An In atom (bonded to 5 O and 1 H; to 6 O without the defect; 1.80 Å from the defect) at an O vacancy holding one H (charge -1; as H on metal; the missing O was bonded to 2 In, 1 Ga and 1 Zn; nearest metals Zn at 1.6 Å, In at 2.0 Å, In at 2.7 Å, Ga at 3.3 Å and Zn at 3.4 Å) in low-density amorphous InGaZnO4 (5.53 g/cm³) was studied in r2SCAN meta-GGA (remark: not checked against measurements; a learned potential made the glass; metals trap two of the electrons, and in HSE06 such forms are almost never as stable as charge +1; includes a lasting rearrangement of the glass; without the cell's charged background, about 0.2 eV higher per unit of positive charge; with the core hole its sign may differ), where its initial-state In 1s binding-energy shift (relative to its element's mean in the defect-free film) equals -0.04 eV and its initial-state In 1s binding-energy shift (relative to the same atom without the defect) equals 0.19 eV.